Simulation summary

optB88-vdW predicts that CsGdZnTe3 (Cmcm) has an energy of formation of -1.17 eV/atom.
rVV10 gives NaYbS2 (sodium ytterbium sulfide) (R-3m) an energy of formation of -1.68 eV/atom.
PBE0 predicts that HfAu (P4/nmm) has an energy of formation of -0.56 eV/atom.
rev-vdW-DF2 predicts that Pb2V2O5(SeO3)2 (P-1) has an energy of formation of -1.68 eV/atom.
PBEsol gives cotunnite-type SnCl2 (Pnma) an energy of formation of -1.04 eV/atom. As measured, it has a formation enthalpy of -333 kJ/mol, or -1.15 eV/atom (298 K).
revPBE predicts that A15 niobium-germanium (Pm-3n) has an energy of formation of -0.28 eV/atom.
r2SCAN+rVV10, corrected for spin-orbit coupling predicts that cubic hafnium(IV) nitride (I-43d) has an energy of formation of -1.88 eV/atom.
vdW-DF3-opt2 gives perovskite YTiO3 (Pnma) an energy of formation of -3.47 eV/atom.
HSEsol predicts that alpha-Ta2C (P-3m1) has an energy of formation of -0.79 eV/atom. When it is measured, the formation enthalpy is -51 kcal/mol (298 K).
revTPSS gives L21 Ru2MnGa an energy of formation of -0.33 eV/atom.
PBE0 gives Li2In2SiSe6 (Cc) an energy of formation of -0.89 eV/atom.
HSEsol predicts that NaLuS2 (sodium lutetium sulfide) (R-3m) has an energy of formation of -2.04 eV/atom.